{"compound": "YSc₅Al₆", "space_group": "Immm", "method": "DFT-r2SCAN", "DOS at the Fermi level [per eV per atom]": 0.35}